{"formula": "conversion of the ring substituent C(CH3)2 to C(CH2)(CH3) in adsorbed cyclo[C(C(CH3)2)CHCHC(CH3)CHCH], with release of H* onto Ru(10-11)", "xc": "optB88-vdW//rev-vdW-DF2", "remark": "the same calculation in rev-vdW-DF2 missed its lab check", "activation barrier from the adsorbed reactant [eV]": 0.37}
{"formula": "reaction MoCp(CO)* → Mo(Cp)* + CO* on Mo(111)", "xc": "RPBE//rev-vdW-DF2", "remark": "the top lies below the separated reactants or products", "activation barrier from the adsorbed reactant [eV]": -0.17}